Relaxed structures from a DFT study of an O vacancy near the interface of amorphous La2O3 on amorphous SiO2

They can include metastable forms and reference structures, such as a clean host or a free molecule. Learned potentials proposed many of the starting structures, and made any amorphous part.

A periodic cell (La36O123Si35, charge +1, net moment 1 μB), relaxed in HSE06:
194
Lattice="11 0 0 0 11 0 0 0 26.0342" pbc="T T T"
Si 1.344 3.873 0.082
La 4.925 10.429 0.055
O 5.668 8.1 0.273
O 0.963 8.177 0.313
La 1.334 0.847 0.45
O 7.411 10.782 0.598
O 9.971 0.404 0.837
La 8.721 2.991 0.777
O 2.717 3.344 0.847
O 0.105 3.238 0.906
La 10.327 6.472 0.911
O 3.039 10.457 1.085
La 2.8 7.043 1.381
O 6.048 3.302 1.572
O 8.796 4.972 2.209
La 7.259 9.015 2.53
O 5.398 10.597 2.458
O 0.906 6.163 2.595
O 9.534 8.328 2.608
La 6.481 5.33 2.796
O 1.286 0.866 2.937
O 8.571 2.031 2.858
O 4.125 5.762 2.936
La 10.064 0.031 3.281
La 2.762 3.881 3.293
La 6.319 1.593 3.402
O 2.742 8.306 3.404
La 3.16 10.592 3.424
O 4.014 2.236 4.133
O 6.407 7.49 4.051
La 9.652 3.917 4.195
La 0.209 7.598 4.241
O 7.949 10.243 4.417
O 6.93 4.03 4.549
O 1.016 3.699 4.804
O 10.145 1.671 5.019
La 4.033 7.154 4.959
O 0.336 9.848 4.972
La 1.302 1.533 5.63
O 3.593 4.958 5.616
O 10.026 5.767 5.654
O 6.263 1.376 5.767
O 3.04 10.725 5.969
O 1.811 7.379 6.134
La 7.432 8.482 6.12
La 5.319 3.486 6.176
La 8.453 0.973 6.38
La 1.443 5.109 6.732
O 5.296 8.124 6.897
La 1.396 9.471 7.079
La 4.905 10.691 7.473
O 1.567 2.729 7.624
O 8.742 3.036 7.603
O 7.392 10.31 7.586
O 10.605 0.201 7.824
La 8.857 5.576 7.815
O 8.864 7.89 7.86
O 6.213 4.923 8.059
O 5.028 2.006 8.266
O 10.946 5.162 8.598
O 3.068 9.775 8.654
O 2.933 5.308 8.843
La 10.625 2.603 9.049
La 4.842 6.658 8.965
La 9.256 9.834 9.18
La 3.166 2.86 9.344
La 7.046 2.927 9.264
O 8.894 1.351 10.075
O 8.454 4.602 10.121
La 1.221 5.912 10.433
O 0.216 8.856 10.537
O 1.137 3.599 10.669
O 2.503 1.162 10.853
La 2.536 9.786 10.858
O 6.084 6.649 11.123
O 3.199 7.279 11.051
O 4.137 3.768 11.472
O 8.438 9.802 11.453
O 6.52 2.398 11.559
La 6.392 8.838 11.829
La 7.995 5.344 12.128
La 8.53 1.167 12.254
Si 5.352 3.152 12.374
O 4.785 10.473 12.38
La 1.972 2.565 12.535
O 10.632 6.282 12.602
La 4.232 6.108 12.743
La 10.256 8.773 12.668
O 0.021 1.457 13.033
O 5.943 4.437 13.146
O 1.905 5.071 13.084
O 1.487 9.667 13.122
O 8.817 3.376 13.247
O 4.577 2.038 13.323
O 8.143 7.61 13.366
Si 4.705 0.432 13.657
Si 0.554 5.637 13.775
O 5.67 7.672 13.917
O 9.514 10.693 14.018
O 3.309 0.184 14.445
Si 10.605 0.787 14.462
Si 2.029 10.181 14.538
O 6.065 0.279 14.566
O 10.758 4.496 14.623
Si 7.118 7.732 14.634
Si 9.458 3.504 14.715
O 0.961 6.828 14.857
O 0.868 0.097 15.246
O 9.946 2.056 15.287
O 3.511 6.317 15.39
O 2.516 8.877 15.379
O 7.334 9.143 15.412
O 8.306 4.116 15.695
O 7.439 6.584 15.727
Si 2.225 7.335 15.729
Si 6.683 10.531 15.886
O 5.664 4.759 16.176
Si 7.257 5.132 16.391
O 7.787 0.448 16.636
Si 4.241 5.399 16.582
O 5.461 10.265 16.906
O 3.135 4.278 16.953
O 2.077 7.288 17.339
O 0.971 2.888 17.731
O 4.481 6.411 17.819
Si 8.278 1.158 18.003
O 7.607 5.156 17.982
O 9.885 1.34 18.099
O 7.566 2.598 18.194
Si 2.388 3.52 18.175
Si 3.33 7.417 18.381
Si 5.176 9.874 18.442
O 3.9 8.903 18.479
O 3.399 2.351 18.626
Si 10.755 2.544 18.751
O 9.768 3.825 18.916
Si 8.149 3.938 18.904
O 6.497 9.143 19.074
O 4.817 0.21 19.278
O 7.846 0.32 19.298
O 1.987 4.529 19.384
Si 3.757 1.298 19.794
O 2.88 6.932 19.825
Si 7.597 9.909 19.998
O 0.366 2.162 20.209
O 9.043 9.208 20.233
O 2.425 0.533 20.291
O 7.643 4.057 20.433
Si 2.522 5.531 20.529
O 4.396 2.171 21.002
Si 1.094 1.008 21.093
O 3.856 4.827 21.097
O 0.338 8.215 21.192
O 0.036 10.805 21.183
Si 10.255 9.407 21.314
O 6.85 10.165 21.401
O 1.497 5.941 21.723
Si 4.398 3.531 21.868
Si 7.456 3.817 22.012
Si 1.349 7.492 22.233
O 2.873 8.098 22.228
O 5.879 3.85 22.383
O 1.621 1.553 22.527
O 8.016 2.371 22.519
O 9.552 9.387 22.756
O 8.14 5.001 22.85
Si 6.318 10.092 22.887
O 4.766 9.69 23.081
O 3.501 3.328 23.203
Si 3.879 8.374 23.44
O 6.392 0.538 23.608
O 0.841 7.774 23.739
O 7.176 9.023 23.739
Si 2.451 2.189 23.771
O 4.906 7.196 23.819
Si 7.557 1.651 23.907
Si 8.755 8.698 23.948
O 8.989 7.125 24.051
Si 8.297 5.676 24.308
O 8.8 0.868 24.609
O 1.358 2.979 24.695
O 3.36 1.331 24.796
O 3.05 8.688 24.811
O 0.963 10.336 24.759
Si 1.349 8.822 24.932
O 6.974 2.692 24.963
O 6.854 5.96 25.029
Si 5.504 6.832 25.308
O 9.195 4.904 25.356
O 9.191 9.31 25.375
La 4.851 3.505 25.707
Si 8.84 10.821 25.896
O 1.338 5.451 25.973
O 4.514 5.777 26.016

A periodic cell (La36O123Si35), relaxed in HSE06:
194
Lattice="11 0 0 0 11 0 0 0 26.0342" pbc="T T T"
O 4.543 5.763 -0.002
Si 1.346 3.872 0.087
La 4.878 10.432 0.091
O 5.675 8.101 0.272
O 0.964 8.165 0.34
La 1.307 0.858 0.471
O 7.385 10.796 0.592
O 9.951 0.393 0.841
La 8.701 2.996 0.794
O 0.095 3.234 0.886
O 2.706 3.328 0.86
La 10.317 6.457 0.96
O 2.998 10.475 1.108
La 2.796 6.994 1.42
O 6.094 3.26 1.549
O 8.779 4.952 2.235
La 7.228 8.969 2.471
O 5.364 10.561 2.453
O 0.891 6.147 2.636
O 9.495 8.261 2.595
O 8.58 2.019 2.844
La 6.455 5.28 2.811
O 1.274 0.903 2.932
O 4.091 5.677 2.943
La 10.047 0.02 3.295
La 2.706 3.79 3.348
La 6.351 1.506 3.427
O 2.803 8.287 3.395
La 3.095 10.589 3.469
O 6.389 7.455 4.002
O 4.103 2.239 4.113
La 9.582 3.876 4.271
La 0.142 7.557 4.286
O 7.898 10.249 4.335
O 6.948 4 4.562
O 0.97 3.609 4.876
O 0.38 9.815 4.904
O 10.06 1.611 5.036
La 4.017 7.104 4.961
O 3.557 4.889 5.62
O 10.039 5.729 5.672
O 6.269 1.335 5.79
La 1.168 1.464 5.809
La 7.407 8.536 6.044
O 2.983 10.752 6.001
O 1.804 7.336 6.103
La 5.304 3.442 6.153
La 8.455 0.987 6.499
La 1.409 5.083 6.743
O 5.268 8.129 6.844
La 1.356 9.396 7.1
O 8.719 3.115 7.535
O 9.078 8.006 7.532
La 4.872 10.668 7.478
O 7.346 10.28 7.607
O 10.623 0.115 7.683
O 1.457 2.759 7.725
La 8.854 5.699 7.864
O 6.209 4.952 8.092
O 4.96 2.015 8.236
O 10.929 5.243 8.619
O 3.059 9.704 8.644
O 2.905 5.335 8.847
La 4.812 6.673 8.974
La 9.264 9.753 9.144
La 10.527 2.814 9.177
La 7.006 2.944 9.214
La 3.13 2.9 9.364
O 8.849 1.356 9.969
O 8.581 4.427 10.103
La 1.204 6.005 10.461
O 0.285 8.94 10.46
O 1.133 3.675 10.726
O 2.524 1.196 10.876
La 2.541 9.806 10.854
O 6.003 6.579 11.129
O 3.171 7.303 11.059
O 8.437 9.922 11.446
O 6.511 2.426 11.513
O 4.128 3.784 11.49
La 6.466 8.801 11.76
La 8.039 5.402 12.018
La 8.529 1.202 12.18
O 4.88 10.48 12.34
Si 5.367 3.175 12.366
La 1.996 2.594 12.565
O 10.696 6.306 12.645
La 10.218 8.77 12.584
La 4.253 6.116 12.747
O 0.02 1.475 12.977
O 5.967 4.448 13.143
O 1.476 9.619 13.107
O 8.838 3.435 13.21
O 1.95 5.072 13.167
O 4.612 2.039 13.311
O 8.155 7.635 13.375
Si 4.739 0.427 13.616
Si 0.589 5.648 13.826
O 5.681 7.703 13.904
O 9.512 10.703 13.973
O 3.316 0.164 14.359
Si 10.599 0.8 14.402
Si 2.024 10.179 14.498
O 6.062 0.288 14.582
Si 7.121 7.75 14.629
Si 9.458 3.524 14.684
O 10.77 4.505 14.651
O 0.978 6.822 14.931
O 0.881 0.133 15.185
O 9.937 2.062 15.238
O 3.544 6.366 15.431
O 2.508 8.91 15.398
O 7.336 9.146 15.438
O 8.307 4.113 15.687
O 7.438 6.593 15.719
Si 2.244 7.367 15.761
Si 6.682 10.537 15.889
O 5.671 4.769 16.196
Si 7.269 5.14 16.378
Si 4.258 5.424 16.604
O 7.785 0.449 16.652
O 5.456 10.274 16.911
O 3.143 4.305 16.965
O 2.102 7.324 17.374
O 0.992 2.894 17.735
O 4.498 6.413 17.862
Si 8.289 1.169 18.004
O 7.63 5.168 17.972
O 9.899 1.351 18.087
O 7.58 2.609 18.196
Si 2.4 3.539 18.181
Si 3.352 7.429 18.415
Si 5.194 9.89 18.449
O 3.927 8.912 18.525
O 3.417 2.375 18.635
Si 10.768 2.551 18.746
O 9.787 3.834 18.911
Si 8.168 3.951 18.896
O 6.526 9.168 19.067
O 4.838 0.23 19.281
O 7.874 0.345 19.317
O 1.988 4.542 19.394
Si 3.774 1.314 19.796
O 2.887 6.941 19.855
Si 7.612 9.931 20.006
O 0.373 2.164 20.207
O 9.053 9.224 20.249
O 2.44 0.547 20.286
O 7.669 4.071 20.428
Si 2.52 5.537 20.547
O 4.412 2.179 21.009
Si 1.11 1.016 21.093
O 3.849 4.827 21.115
O 0.33 8.214 21.219
O 0.059 10.808 21.186
Si 10.263 9.42 21.333
O 6.846 10.175 21.399
O 1.491 5.942 21.739
Si 4.413 3.537 21.879
Si 7.476 3.821 22.006
O 2.862 8.103 22.246
Si 1.342 7.491 22.26
O 5.897 3.872 22.364
O 1.638 1.563 22.525
O 8.019 2.366 22.504
O 8.169 4.994 22.85
O 9.555 9.421 22.772
Si 6.31 10.099 22.887
O 4.76 9.69 23.073
O 3.53 3.319 23.218
Si 3.871 8.383 23.455
O 6.384 0.549 23.597
O 7.171 9.025 23.726
Si 2.463 2.19 23.781
O 4.888 7.196 23.831
O 0.84 7.767 23.765
Si 7.553 1.657 23.899
Si 8.749 8.707 23.947
O 8.996 7.135 24.011
Si 8.312 5.689 24.302
O 8.788 0.864 24.604
O 1.371 2.994 24.687
O 3.357 1.321 24.805
O 3.047 8.704 24.826
O 0.944 10.327 24.777
O 6.973 2.712 24.938
O 6.864 5.984 25.004
Si 1.342 8.818 24.963
Si 5.509 6.832 25.312
O 9.198 4.928 25.366
O 9.161 9.307 25.384
La 4.851 3.484 25.744
Si 8.818 10.825 25.899
O 1.347 5.449 25.991

A periodic cell (La36O123Si35, charge -1, net moment 1 μB), relaxed in HSE06:
194
Lattice="11 0 0 0 11 0 0 0 26.0342" pbc="T T T"
O 1.341 5.466 0.018
Si 1.346 3.887 0.101
La 4.901 10.437 0.111
O 5.645 8.099 0.272
O 0.976 8.197 0.34
La 1.307 0.869 0.474
O 7.387 10.775 0.59
O 9.953 0.394 0.832
La 8.709 3.024 0.814
O 0.096 3.226 0.879
O 2.701 3.322 0.868
La 10.321 6.506 1.01
O 3.017 10.522 1.101
O 6.104 3.287 1.542
La 2.817 7.043 1.455
O 8.796 4.946 2.274
O 5.383 10.609 2.449
O 9.444 8.251 2.573
La 7.186 8.985 2.572
O 0.884 6.273 2.703
O 8.564 2.01 2.836
La 6.453 5.309 2.824
O 1.236 0.884 2.904
O 4.086 5.661 2.932
La 10.051 0 3.286
O 3.069 8.363 3.336
La 6.33 1.565 3.415
La 2.672 3.804 3.377
La 3.118 10.654 3.487
O 4.04 2.193 4.075
O 6.415 7.422 4.067
La 9.516 3.83 4.339
La 10.93 7.517 4.392
O 7.925 10.179 4.424
O 6.888 3.974 4.532
O 0.919 3.62 4.896
O 0.341 9.778 4.886
O 10.04 1.574 5.019
La 4.009 7.114 4.974
O 3.537 4.854 5.592
O 6.286 1.36 5.747
O 9.889 5.725 5.687
La 1.141 1.435 5.852
O 1.758 7.307 6.032
O 2.923 10.741 6.004
La 5.277 3.415 6.176
La 7.448 8.465 6.17
La 8.437 0.926 6.478
La 1.44 5.069 6.754
O 5.219 8.144 6.839
La 1.21 9.328 7.099
O 9.487 8.175 7.377
O 8.733 3.097 7.503
La 4.789 10.57 7.494
O 7.343 10.233 7.61
O 10.672 0.276 7.672
O 1.515 2.771 7.714
La 8.903 5.762 7.925
O 6.116 4.841 8.084
O 4.96 1.944 8.226
O 10.946 5.23 8.61
O 2.948 9.632 8.607
O 2.904 5.317 8.832
La 4.873 6.648 8.974
La 10.544 2.743 9.107
La 7.023 2.905 9.177
La 9.285 9.744 9.167
La 3.172 2.891 9.359
O 8.864 1.329 9.963
O 8.575 4.412 10.069
La 1.219 5.95 10.468
O 0.271 9.007 10.463
O 1.14 3.627 10.706
La 2.558 9.771 10.833
O 2.565 1.17 10.863
O 3.132 7.273 11.098
O 5.967 6.527 11.158
O 6.521 2.438 11.497
O 4.126 3.775 11.501
O 8.439 9.927 11.459
La 6.477 8.774 11.693
La 8.033 5.394 11.977
La 8.533 1.196 12.169
O 4.917 10.461 12.345
Si 5.376 3.17 12.365
La 2.009 2.556 12.539
O 10.715 6.291 12.649
La 10.219 8.755 12.568
La 4.251 6.103 12.757
O 0.015 1.469 12.973
O 1.484 9.613 13.102
O 8.842 3.436 13.209
O 5.967 4.43 13.164
O 1.947 5.022 13.194
O 4.629 2.022 13.303
O 8.161 7.614 13.368
Si 4.757 0.412 13.61
Si 0.593 5.628 13.835
O 5.68 7.704 13.899
O 9.515 10.695 13.983
O 3.332 0.151 14.354
Si 10.601 0.796 14.397
Si 2.031 10.178 14.488
O 6.07 0.291 14.595
Si 7.122 7.743 14.61
Si 9.453 3.521 14.683
O 10.752 4.515 14.682
O 0.989 6.81 14.934
O 0.893 0.141 15.177
O 9.939 2.06 15.237
O 3.553 6.374 15.441
O 2.505 8.914 15.405
O 7.343 9.134 15.437
O 8.297 4.096 15.695
O 7.434 6.588 15.713
Si 2.246 7.37 15.759
Si 6.694 10.526 15.884
O 5.669 4.766 16.211
Si 7.27 5.138 16.373
Si 4.262 5.431 16.61
O 7.795 0.441 16.653
O 5.471 10.267 16.918
O 3.143 4.315 16.973
O 2.104 7.331 17.376
O 0.996 2.897 17.734
O 4.5 6.418 17.872
Si 8.294 1.17 17.997
O 7.633 5.17 17.971
O 9.904 1.353 18.085
O 7.584 2.61 18.197
Si 2.401 3.546 18.184
Si 3.352 7.436 18.415
O 3.931 8.918 18.531
Si 5.2 9.893 18.453
O 3.418 2.381 18.636
Si 10.771 2.554 18.741
O 9.791 3.838 18.905
Si 8.171 3.954 18.894
O 6.527 9.171 19.084
O 4.84 0.237 19.279
O 7.879 0.35 19.313
O 1.983 4.545 19.399
Si 3.781 1.323 19.798
O 2.878 6.951 19.852
Si 7.619 9.941 20.01
O 0.373 2.167 20.203
O 9.061 9.232 20.242
O 2.448 0.56 20.296
O 7.684 4.074 20.43
Si 2.523 5.545 20.546
O 4.425 2.192 21.003
Si 1.113 1.028 21.097
O 3.862 4.841 21.094
O 0.326 8.214 21.221
O 0.071 10.811 21.182
Si 10.266 9.428 21.333
O 6.865 10.2 21.405
O 1.498 5.947 21.742
Si 4.421 3.553 21.87
Si 7.485 3.823 22.01
O 2.858 8.117 22.236
Si 1.343 7.497 22.263
O 5.904 3.888 22.355
O 1.628 1.592 22.525
O 8.017 2.364 22.505
O 9.548 9.441 22.763
O 8.182 4.984 22.863
Si 6.307 10.122 22.886
O 4.758 9.704 23.036
O 3.524 3.348 23.197
Si 3.87 8.404 23.443
O 6.366 0.571 23.595
O 7.166 9.054 23.732
Si 2.459 2.225 23.778
O 4.888 7.217 23.814
O 0.844 7.772 23.768
Si 7.549 1.664 23.907
Si 8.745 8.722 23.939
O 8.978 7.149 23.964
Si 8.309 5.707 24.307
O 8.776 0.852 24.598
O 1.377 3.048 24.676
O 3.355 1.355 24.79
O 3.05 8.73 24.81
O 0.946 10.342 24.753
O 6.978 2.727 24.94
O 6.854 6.002 24.989
Si 1.347 8.838 24.959
Si 5.491 6.839 25.301
O 9.195 4.977 25.389
O 9.175 9.305 25.374
La 4.841 3.49 25.762
Si 8.816 10.818 25.901
O 4.517 5.767 26

A periodic cell (La36O123Si35, charge -2), relaxed in HSE06:
194
Lattice="11 0 0 0 11 0 0 0 26.0342" pbc="T T T"
Si 1.362 3.878 0.09
La 4.876 10.46 0.109
O 5.655 8.118 0.238
O 0.984 8.195 0.333
La 1.304 0.866 0.503
O 7.383 10.791 0.548
O 9.952 0.384 0.828
La 8.714 3.031 0.815
O 0.104 3.226 0.86
O 2.709 3.305 0.863
La 10.331 6.489 1.001
O 3 10.503 1.11
O 6.123 3.289 1.526
La 2.823 7.037 1.459
O 8.812 4.946 2.249
O 5.376 10.62 2.413
O 9.429 8.203 2.529
La 7.192 8.988 2.479
O 0.908 6.253 2.665
O 8.586 2.029 2.819
La 6.463 5.34 2.792
O 1.253 0.875 2.914
O 4.085 5.654 2.916
La 10.038 0.013 3.307
O 3.043 8.361 3.339
La 6.367 1.55 3.434
La 2.695 3.783 3.401
La 3.139 10.658 3.511
O 6.386 7.455 3.988
O 4.063 2.147 4.069
O 7.887 10.21 4.309
La 9.502 3.84 4.363
La 10.956 7.501 4.367
O 6.908 4.081 4.517
O 0.924 3.62 4.882
O 0.257 9.742 4.884
O 10.031 1.586 5.021
La 3.996 7.108 4.974
O 3.54 4.84 5.575
O 6.45 1.516 5.709
O 9.935 5.736 5.668
La 1.146 1.429 5.879
O 1.752 7.3 6.009
La 7.423 8.505 6.046
O 2.864 10.713 6.041
La 5.337 3.468 6.192
La 8.51 0.942 6.567
La 1.419 5.069 6.746
O 5.243 8.141 6.793
La 1.194 9.323 7.129
O 9.301 8.108 7.395
O 8.746 3.126 7.503
O 7.283 10.228 7.517
O 10.723 0.269 7.611
La 4.821 10.46 7.612
O 1.499 2.788 7.722
La 8.858 5.758 7.954
O 6.187 4.912 8.098
O 4.961 1.991 8.186
O 10.924 5.207 8.586
O 2.933 9.472 8.609
O 2.877 5.335 8.819
La 4.811 6.679 9.05
La 10.54 2.776 9.134
La 7.014 2.897 9.187
La 9.167 9.647 9.196
La 3.171 2.909 9.341
O 8.833 1.318 9.899
O 8.597 4.352 10.093
O 0.259 9.064 10.44
La 1.151 5.984 10.456
O 1.128 3.662 10.723
O 2.544 1.179 10.818
La 2.567 9.77 10.834
O 3.104 7.238 11.104
O 5.931 6.515 11.171
O 6.512 2.432 11.509
O 4.126 3.767 11.491
O 8.413 9.971 11.495
La 6.46 8.807 11.724
La 8.027 5.432 11.95
La 8.545 1.218 12.133
Si 5.367 3.166 12.371
O 4.846 10.433 12.414
La 2.012 2.559 12.523
La 10.196 8.746 12.532
O 10.77 6.296 12.671
La 4.239 6.092 12.771
O 0.021 1.486 12.989
O 1.488 9.619 13.109
O 8.844 3.455 13.209
O 5.942 4.42 13.187
O 4.603 2.02 13.303
O 1.966 4.981 13.283
O 8.178 7.571 13.402
Si 4.715 0.419 13.648
Si 0.608 5.622 13.873
O 5.676 7.661 13.934
O 9.479 10.727 13.973
O 3.289 0.193 14.408
Si 10.575 0.807 14.399
Si 2.003 10.19 14.501
O 6.03 0.316 14.634
Si 7.124 7.729 14.621
Si 9.441 3.535 14.684
O 10.729 4.538 14.72
O 0.991 6.806 14.98
O 0.846 0.126 15.194
O 9.925 2.075 15.248
O 2.489 8.933 15.429
O 7.341 9.144 15.414
O 3.557 6.402 15.474
O 8.276 4.101 15.698
O 7.429 6.614 15.773
Si 2.245 7.389 15.784
Si 6.683 10.519 15.883
O 5.666 4.774 16.236
Si 7.267 5.147 16.387
Si 4.264 5.451 16.628
O 7.786 0.425 16.663
O 5.471 10.229 16.925
O 3.141 4.338 16.996
O 2.108 7.354 17.405
O 1.007 2.892 17.741
O 4.505 6.429 17.899
Si 8.304 1.162 17.991
O 7.639 5.165 17.987
O 9.914 1.346 18.078
O 7.594 2.6 18.194
Si 2.408 3.549 18.193
Si 3.354 7.441 18.441
Si 5.211 9.884 18.465
O 3.435 2.388 18.635
O 3.936 8.92 18.589
Si 10.779 2.543 18.741
O 9.799 3.825 18.914
Si 8.178 3.943 18.894
O 6.54 9.166 19.095
O 4.866 0.246 19.272
O 7.905 0.346 19.316
O 1.982 4.529 19.423
Si 3.801 1.326 19.791
O 2.872 6.938 19.87
Si 7.635 9.94 20.011
O 0.381 2.151 20.203
O 9.071 9.22 20.24
O 2.468 0.558 20.282
O 7.683 4.057 20.427
Si 2.523 5.534 20.564
O 4.443 2.19 21
Si 1.133 1.014 21.089
O 3.865 4.834 21.11
O 0.323 8.192 21.22
O 0.101 10.788 21.163
Si 10.278 9.417 21.328
O 6.882 10.215 21.402
O 1.502 5.936 21.763
Si 4.431 3.544 21.878
Si 7.491 3.817 22.007
O 2.855 8.121 22.229
Si 1.345 7.491 22.269
O 5.912 3.889 22.357
O 1.649 1.568 22.518
O 8.022 2.357 22.496
O 8.195 4.985 22.842
O 9.562 9.458 22.757
Si 6.318 10.117 22.88
O 4.767 9.699 23.009
O 3.538 3.321 23.201
Si 3.872 8.409 23.433
O 6.377 0.562 23.595
O 7.177 9.035 23.705
Si 2.473 2.197 23.783
O 4.879 7.213 23.799
O 0.848 7.781 23.768
Si 7.557 1.66 23.903
O 9.007 7.15 23.924
Si 8.758 8.721 23.924
Si 8.328 5.716 24.283
O 8.796 0.855 24.579
O 1.39 3.023 24.669
O 3.37 1.325 24.79
O 3.056 8.748 24.796
O 0.945 10.351 24.754
O 6.982 2.728 24.925
O 6.877 6.035 24.956
Si 1.353 8.848 24.961
Si 5.505 6.849 25.282
O 9.206 4.978 25.361
O 9.173 9.304 25.361
La 4.851 3.487 25.779
Si 8.823 10.823 25.885
O 1.369 5.454 26.015
O 4.553 5.769 25.995

A periodic cell (La36O123Si35, charge -2, net moment 2 μB), relaxed in HSE06:
194
Lattice="11 0 0 0 11 0 0 0 26.0342" pbc="T T T"
Si 1.355 3.941 0.113
O 1.335 5.52 0.072
La 4.924 10.47 0.113
O 5.647 8.135 0.23
O 1.001 8.264 0.334
La 1.345 0.912 0.46
O 7.408 10.804 0.593
O 9.993 0.417 0.771
La 8.717 3.13 0.777
O 0.106 3.253 0.863
O 2.715 3.366 0.865
La 10.32 6.625 1.047
O 3.026 10.532 1.078
O 6.16 3.372 1.539
La 2.83 7.091 1.491
O 8.808 5.041 2.269
O 5.392 10.687 2.409
O 9.411 8.336 2.597
La 7.151 9.031 2.643
O 0.849 6.426 2.746
O 8.66 2.113 2.761
O 1.315 0.979 2.877
La 6.5 5.339 2.939
O 4.115 5.674 2.924
La 10.094 0.057 3.211
O 3.251 8.416 3.311
La 6.454 1.56 3.432
La 2.743 3.785 3.39
La 3.174 10.707 3.481
O 4.115 2.186 4.079
O 6.457 7.453 4.195
O 7.929 10.516 4.158
La 9.605 3.819 4.281
La 10.803 7.569 4.478
O 6.939 3.934 4.571
O 0.35 9.839 4.831
O 0.964 3.621 4.863
O 10.058 1.6 5.002
La 3.99 7.119 5.011
O 3.564 4.838 5.595
O 9.927 5.649 5.729
O 6.33 1.334 5.775
La 1.165 1.435 5.836
O 1.722 7.316 5.991
O 2.929 10.743 5.97
La 5.28 3.34 6.194
La 8.464 0.743 6.392
La 7.373 8.315 6.405
La 1.409 5.074 6.745
O 5.128 8.055 6.951
La 1.122 9.337 7.074
O 9.659 8.526 7.168
O 8.683 2.927 7.528
La 4.719 10.514 7.522
O 10.715 0.402 7.707
O 1.556 2.776 7.684
O 7.282 10.22 7.763
La 8.777 5.409 7.891
O 4.89 1.801 8.237
O 6.003 4.555 8.23
O 10.915 5.153 8.591
O 2.837 9.649 8.611
O 2.868 5.311 8.826
La 4.903 6.52 8.968
La 10.576 2.596 9.071
La 6.99 2.611 9.188
La 9.305 9.762 9.203
La 3.186 2.901 9.342
O 8.927 1.203 10.037
O 8.498 4.237 10.06
La 1.15 5.909 10.428
O 0.234 8.992 10.501
O 1.135 3.59 10.696
O 2.554 1.141 10.846
La 2.542 9.731 10.833
O 5.945 6.476 11.173
O 3.07 7.226 11.151
O 6.502 2.338 11.538
O 4.125 3.73 11.508
O 8.418 9.875 11.515
La 6.454 8.725 11.669
La 7.996 5.314 11.915
La 8.543 1.141 12.23
Si 5.366 3.118 12.378
O 4.909 10.428 12.357
La 2.003 2.515 12.516
La 10.205 8.701 12.59
La 4.219 6.06 12.75
O 10.73 6.244 12.657
O 0.009 1.443 13.01
O 1.465 9.607 13.127
O 8.838 3.404 13.222
O 5.967 4.378 13.167
O 4.599 1.989 13.325
O 1.948 4.95 13.251
O 8.148 7.548 13.364
Si 4.751 0.38 13.618
Si 0.593 5.584 13.85
O 5.66 7.681 13.895
O 9.527 10.66 14.037
O 3.342 0.107 14.386
Si 10.605 0.773 14.435
Si 2.024 10.161 14.508
O 6.075 0.276 14.596
Si 7.106 7.71 14.594
Si 9.443 3.5 14.694
O 10.731 4.501 14.716
O 0.983 6.781 14.944
O 0.904 0.133 15.217
O 9.929 2.041 15.264
O 3.551 6.366 15.447
O 2.486 8.894 15.428
O 7.344 9.108 15.416
O 8.279 4.075 15.7
O 7.403 6.577 15.727
Si 2.237 7.348 15.764
Si 6.709 10.502 15.871
O 5.658 4.74 16.222
Si 7.257 5.122 16.371
O 7.814 0.425 16.629
Si 4.259 5.426 16.612
O 5.503 10.25 16.928
O 3.134 4.32 16.984
O 2.1 7.308 17.384
O 1.006 2.882 17.735
O 4.505 6.417 17.872
Si 8.303 1.165 17.97
O 7.628 5.166 17.969
O 9.912 1.341 18.087
O 7.596 2.606 18.175
Si 2.397 3.554 18.195
Si 3.354 7.432 18.411
O 3.927 8.918 18.522
Si 5.202 9.889 18.459
O 3.425 2.405 18.661
Si 10.776 2.548 18.736
O 9.799 3.836 18.882
Si 8.179 3.949 18.879
O 6.511 9.165 19.125
O 4.832 0.241 19.269
O 7.866 0.348 19.277
O 1.956 4.56 19.397
Si 3.794 1.336 19.81
O 2.883 6.956 19.852
Si 7.618 9.96 20.013
O 0.372 2.178 20.203
O 9.063 9.256 20.24
O 2.459 0.583 20.316
O 7.705 4.07 20.417
Si 2.513 5.554 20.544
O 4.459 2.197 21.01
Si 1.121 1.054 21.11
O 3.853 4.836 21.068
O 0.303 8.225 21.228
O 0.091 10.826 21.181
Si 10.265 9.455 21.336
O 6.89 10.279 21.406
O 1.495 5.965 21.743
Si 4.437 3.57 21.862
Si 7.498 3.835 21.999
O 2.841 8.148 22.21
O 5.917 3.937 22.326
Si 1.334 7.517 22.265
O 1.627 1.645 22.528
O 8.005 2.366 22.485
O 9.537 9.506 22.757
O 8.214 4.979 22.856
Si 6.288 10.182 22.87
O 4.742 9.746 22.955
O 3.547 3.378 23.189
Si 3.868 8.45 23.403
O 6.321 0.624 23.594
O 7.146 9.126 23.728
Si 2.467 2.28 23.782
O 4.896 7.271 23.764
O 0.846 7.798 23.77
Si 7.534 1.687 23.899
O 8.928 7.199 23.858
Si 8.723 8.772 23.917
Si 8.303 5.76 24.277
O 8.754 0.851 24.565
O 1.398 3.131 24.666
O 0.957 10.385 24.713
O 3.348 1.396 24.79
O 3.061 8.779 24.772
O 6.988 2.772 24.92
O 6.831 6.023 24.936
Si 1.363 8.887 24.945
Si 5.478 6.88 25.261
O 9.21 5.093 25.381
O 9.17 9.313 25.362
La 4.866 3.557 25.803
O 4.479 5.822 25.941
Si 8.825 10.839 25.887
